Simulation summary

The (100) surface of Mg2CuInS4 (I-42m) (14.0 Å film) was studied in HSEsol (remark: doubtful: it includes the strain energy of another functional's geometry), where its surface energy per unit area equals 1.2 J m⁻².